First-principles data

Q: What does r2SCAN give for LaRhAs2 (space group No. 63)?
A: The formation enthalpy is -1.13 eV atom⁻¹.

Task: estimate the r2SCAN result for Pt2NiAl (space group No. 139) (remark: metallic, and in good metals electrons carry most of the heat).
Answer: bulk modulus divided by modulus of rigidity 2.52, P-wave velocity VP 4.83 km/s, speed of sound (transverse waves) 2.46 km/s, mean sound speed 2.76 km/s, characteristic Debye temperature Θ 343 K and κL,min 0.95 W m-1 K-1

Task: estimate the r2SCAN+U result for CeCoFe2O6 (space group Pnn2).
Answer: Fe–O nearest-neighbor distance 1.93 Å, Co–O nearest-neighbor distance 2.01 Å and Ce–O nearest-neighbor distance 2.17 Å

Task: estimate the r2SCAN result for PdPt5Zn6 (space group No. 10).
Answer: optical dielectric constant (real part, 633 nm) -5.5 and absorptive part ε2 of the complex permittivity for 633 nm light 14

Task: estimate the r2SCAN result for Y2AuN (space group No. 63).
Answer: theoretical bandgap energy 0.00 eV

Q: What does r2SCAN+U give for CuU3O10 (space group P-1)?
A: The formation enthalpy is -2.99 eV atom⁻¹.

Task: estimate the r2SCAN result for SrPt2Zn2 (space group No. 139).
Answer: CIE L* 84, a* 1, CIELAB yellow-blue coordinate b* 11 and CIELAB chroma C* 12

Task: estimate the r2SCAN result for Sr2Ag2Au (space group No. 12).
Answer: σ_abs/V for a small spherical nanoparticle in water at λ = 400–700 nm 32 μm²/μm³ and σ_abs/V for a small spherical nanoparticle in water at λ = 700–1350 nm 7.7 μm²/μm³